Formula, Case, Theory, Remark, "Vertical luminescence energy for conduction-band electron capture, initial defect charge 0 [eV]", Vertical photoionisation energy for electron release from charge state -1 [eV]
m-hafnium dioxide, "Li-for-Hf substitution, total magnetic moment 1 μB for q = 0 and 0 μB for q = -1", HISS, such values missed their lab check, 2.84, 6.27